Computed values

[binary-encounter-Bethe (BEB) theory on Hartree-Fock orbitals with an ωB97M-V threshold] gaseous AsCl2(SH), name: dichloro(sulfanyl)arsine (remark: this method missed its lab check): peak electron-impact TICS = 13.4 Å²
[binary-encounter-Bethe (BEB) theory on Hartree-Fock orbitals with an ωB97M-V threshold] gaseous GaMe2(NH2), name: amidodimethylgallium (remark: this method missed its lab check): peak electron-impact TICS = 11.6 Å²
[binary-encounter-Bethe (BEB) theory on G0W0 levels//ωB97X-D3(BJ)] gaseous GaF2I, name: difluoroiodogallium (remark: this method missed its lab check): peak electron-impact TICS = 9.56 Å²
[binary-encounter-Bethe (BEB) theory on Hartree-Fock orbitals with an ωB97M-V threshold] gaseous TeH(OSiMe3), name: hydrido(trimethylsiloxo)tellurium (remark: this method missed its lab check): peak electron-impact TICS = 18.1 Å²
[binary-encounter-Bethe (BEB) theory on G0W0 levels//ωB97X-D3(BJ)] gaseous MgCl(NHMe), name: chloro(methylamido)magnesium (remark: this method missed its lab check): peak electron-impact TICS = 12.2 Å²
[binary-encounter-Bethe (BEB) theory on Hartree-Fock orbitals with an ωB97M-V threshold] gaseous S(NHMe)(NEtMe), name: (ethylmethylamido)(methylamido)sulfur (remark: this method missed its lab check): peak electron-impact TICS = 18.7 Å²
[binary-encounter-Bethe (BEB) theory on G0W0 levels//ωB97X-D3(BJ)] gaseous SnH(OMe), name: hydrido(methoxo)tin (remark: this method missed its lab check): peak electron-impact TICS = 9.78 Å²
[binary-encounter-Bethe (BEB) theory on Hartree-Fock orbitals with an ωB97M-V threshold] gaseous BMe(OH2), name: aqua(methyl)boron (remark: this method missed its lab check): peak electron-impact TICS = 7.37 Å²
[binary-encounter-Bethe (BEB) theory on G0W0 levels//ωB97X-D3(BJ)] gaseous PEt2, name: diethylphosphorus (remark: this method missed its lab check): peak electron-impact TICS = 16.3 Å²
[binary-encounter-Bethe (BEB) theory on G0W0 levels//ωB97X-D3(BJ)] gaseous Ir(CO)(CNMe), name: carbonyl(methyl isocyanide)iridium (remark: not checked against measurements): peak electron-impact TICS = 18.3 Å², E(σ_max) for electron-impact ionization = 72 eV
[binary-encounter-Bethe (BEB) theory on Hartree-Fock orbitals with an ωB97M-V threshold] gaseous ZnMe(NHMe), name: methyl(methylamido)zinc (remark: this method missed its lab check): peak electron-impact TICS = 11.3 Å²
[binary-encounter-Bethe (BEB) theory on Hartree-Fock orbitals with an ωB97M-V threshold] gaseous SiH3SiH, name: silylsilylene (remark: this method missed its lab check): peak electron-impact TICS = 9.05 Å²
[binary-encounter-Bethe (BEB) theory on G0W0 levels//ωB97X-D3(BJ)] gaseous AlMe(OAc), name: (acetato)(methyl)aluminium (remark: this method missed its lab check): peak electron-impact TICS = 13.9 Å²
[binary-encounter-Bethe (BEB) theory on G0W0 levels//ωB97X-D3(BJ)] gaseous SiCl3(NH2), name: aminotrichlorosilane (remark: this method missed its lab check): peak electron-impact TICS = 15.3 Å²
[binary-encounter-Bethe (BEB) theory on G0W0 levels//ωB97X-D3(BJ)] gaseous BF(NH2)2, name: diaminofluoroborane (remark: this method missed its lab check): peak electron-impact TICS = 8.16 Å²
[binary-encounter-Bethe (BEB) theory on Hartree-Fock orbitals with an ωB97M-V threshold] gaseous ZnCl(iPr-amd), name: chloro(N,N'-diisopropylacetamidinato)zinc (remark: this method missed its lab check): peak electron-impact TICS = 29.0 Å²
[binary-encounter-Bethe (BEB) theory on G0W0 levels//ωB97X-D3(BJ)] gaseous ZrCp(NH2)3, name: triamido(cyclopentadienyl)zirconium (remark: not checked against measurements): peak electron-impact TICS = 26.4 Å², E(σ_max) for electron-impact ionization = 72 eV
[binary-encounter-Bethe (BEB) theory on G0W0 levels//ωB97X-D3(BJ)] gaseous MoSF2, name: difluorosulfidomolybdenum (remark: not checked against measurements): peak electron-impact TICS = 10.6 Å², E(σ_max) for electron-impact ionization = 84 eV
[binary-encounter-Bethe (BEB) theory on G0W0 levels//ωB97X-D3(BJ)] gaseous TiCpH3, name: (cyclopentadienyl)trihydridotitanium (remark: not checked against measurements): peak electron-impact TICS = 16.9 Å², E(σ_max) for electron-impact ionization = 72 eV
[binary-encounter-Bethe (BEB) theory on Hartree-Fock orbitals with an ωB97M-V threshold] gaseous BMe2(acac), name: (acetylacetonato)dimethylborane (remark: this method missed its lab check): peak electron-impact TICS = 21.0 Å²
[binary-encounter-Bethe (BEB) theory on G0W0 levels//ωB97X-D3(BJ)] gaseous Ir(O)H, name: hydridooxoiridium (remark: not checked against measurements): peak electron-impact TICS = 8.66 Å², E(σ_max) for electron-impact ionization = 76 eV
[binary-encounter-Bethe (BEB) theory on G0W0 levels//ωB97X-D3(BJ)] gaseous Si(CF3)4, name: tetrakis(trifluoromethyl)silane (remark: this method missed its lab check): peak electron-impact TICS = 21.5 Å²
[binary-encounter-Bethe (BEB) theory on G0W0 levels//ωB97X-D3(BJ)] gaseous AuF, name: gold monofluoride (remark: not checked against measurements): peak electron-impact TICS = 7.93 Å², E(σ_max) for electron-impact ionization = 88 eV
[binary-encounter-Bethe (BEB) theory on G0W0 levels//ωB97X-D3(BJ)] gaseous CHF2CN, name: difluoroacetonitrile (remark: this method missed its lab check): peak electron-impact TICS = 7.13 Å²